DFT results

According to r2SCAN, the (100) surface plane of Ca-Ir-Al compound Ca2Ir2Al3 (C2/m) (9.4 Å film) has a specific surface energy of 1.40 J m⁻².
At the HISS level, a Ga atom occupying an Al lattice site (GaAl) (site 1 of 4) in In2Al4As3Sb3 (Cm) (6.25% Ga) shows a computed largest energy gap near the Fermi level of 1.401 eV and a computed energy gap between occupied and unoccupied states of 1.401 eV.